First-principles data

Formula & Symmetry & System & Theory & Remark & Result \\
\hline
wurtzite AlN & P63mc & C on Al's site, net spin 1 μB at charge +2 and 0 μB at charge +1 & HSE & other motions may carry the capture; one vibration describes it poorly; from an extrapolated curve; such barriers missed their lab check, and real ones can be far lower & Marcus capture barrier (electron capture at charge +2) 1.40 eV \\
monoclinic ZrO2 & - & interstitial O, net spin 0 μB at charge 0 and 1 μB at charge -1 & HISS & a lower electronic state was found; one charge is never the lowest (negative U); one vibration describes it poorly; the host also self-traps holes; from an extrapolated curve; such barriers missed their lab check, and real ones can be far lower & Marcus capture barrier (hole capture at charge -1) 0.01 eV \\
c-Si & - & complex formed by Cl in an interstitial position and a substitutional As dopant, net spin 1 μB at charge +1 and 0 μB at charge 0, in a metastable form at charge +1 & HSE & it has rearranged away from the named sites; one charge is never the lowest (negative U); such barriers missed their lab check, and real ones can be far lower & Marcus capture barrier (electron capture at charge +1) 0.40 eV; classical capture barrier from the configuration-coordinate curves (hole capture at charge 0) 0.01 eV; Marcus capture barrier (hole capture at charge 0) 0.01 eV \\
4H-SiC & - & complex formed by H in an interstitial position and a Mg-on-Si substitution, on the quasi-cubic site of Si, net spin 1 μB at charge 0 and 0 μB at charge -1 & HSE & such barriers missed their lab check, and real ones can be far lower & Marcus capture barrier (hole capture at charge -1) 0.08 eV \\
HfZrO4 & Pc & complex formed by H in an interstitial position and an Al-on-Zr substitution, net spin 1 μB at charge -1 and 0 μB at charge -2, in a metastable form at charge -1 & r²SCAN & one charge is never the lowest (negative U); such barriers missed their lab check, and real ones can be far lower & Marcus capture barrier (electron capture at charge -1) 0.07 eV \\
α-Al2O3 & R-3c & Pt on Al's site, net spin 2 μB at charge -1 and 1 μB at charge -2 & HSE & one charge is never the lowest (negative U); such barriers missed their lab check, and real ones can be far lower & Marcus capture barrier (electron capture at charge -1) 0.00 eV; Marcus capture barrier (hole capture at charge -2) 1.91 eV \\
sinoite (Si2N2O) & - & Ni-on-Si substitution, net spin 4 μB at charge 0 and 3 μB at charge -1 & DD-r2SCAN & the spin is unsure; such barriers missed their lab check, and real ones can be far lower & Marcus capture barrier (hole capture at charge -1) 0.24 eV \\
A-type La2O3 & - & Cr-on-La substitution, net spin 2 μB at charge +1 and 3 μB at charge 0 & HSE & the host also self-traps holes; such barriers missed their lab check, and real ones can be far lower & Marcus capture barrier (hole capture at charge 0) 0.22 eV \\
wurtzite ZnO & P63mc & C on O's site, net spin 3 μB at charge +1 and 2 μB at charge 0 & r²SCAN & one charge is never the lowest (negative U); such barriers missed their lab check, and real ones can be far lower & Marcus capture barrier (electron capture at charge +1) 0.01 eV; classical capture barrier from the configuration-coordinate curves (hole capture at charge 0) 0.00 eV; Marcus capture barrier (hole capture at charge 0) 0.00 eV \\
InGaZnO4 & P2/m & complex formed by Zn on the Ga site and Ga on the Zn site, with its cations ordered, net spin 1 μB at charge +1 and 0 μB at charge 0, in a metastable form at charge +1 & DD-r2SCAN & from an extrapolated curve; such barriers missed their lab check, and real ones can be far lower & Marcus capture barrier (electron capture at charge +1) 1.11 eV; classical capture barrier from the configuration-coordinate curves (hole capture at charge 0) 0.01 eV; Marcus capture barrier (hole capture at charge 0) 0.02 eV \\
cubic Y2O3 & Ia-3 & Ge-on-Y substitution, on the Y site with 6 O neighbours at a mean 2.28 Å, net spin 0 μB at charge +1 and 1 μB at charge 0 & HISS & one charge is never the lowest (negative U); the carrier changes its orbital on the way; one vibration describes it poorly; from an extrapolated curve; such barriers missed their lab check, and real ones can be far lower & Marcus capture barrier (electron capture at charge +1) 0.10 eV \\
zinc-blende GaAs & F-43m & Te on As's site next to a vacancy of As, net spin 0 μB at charge +2 and 1 μB at charge +1 & HISS & one charge is never the lowest (negative U); other motions may carry the capture; such barriers missed their lab check, and real ones can be far lower & Marcus capture barrier (electron capture at charge +2) 0.06 eV \\